{"compound": "Zn2SSe", "space_group": "R3m", "system": "neutral Zn-on-S antisite, 28-atom cell", "method": "PBE", "net magnetic moment of the simulation cell (spin only) [Bohr magnetons]": 2, "largest local magnetic moment (spin contribution) [Bohr magnetons]": 0.239}
{"compound": "6H-ZnS", "space_group": "P63mc", "system": "(10-10) surface, 7.5 Å film", "experiment": "ZnS (phase not stated): ionisation energy 7.5 eV", "method": "HSE06@PBE", "ionization potential (IP) [eV]": 5.8}
{"compound": "Y2TaNbO8 (yttrium tantalum niobium oxide)", "space_group": "C222, orthorhombic", "method": "PBEsol", "remark": "doubtful", "hole effective mass (harmonic mean over directions) [m0]": 2.849}
{"compound": "CsLuS2", "space_group": "R-3m", "system": "(11-20) surface, 5.9 Å film", "method": "PBEsol", "specific surface energy [J m⁻²]": 0.7}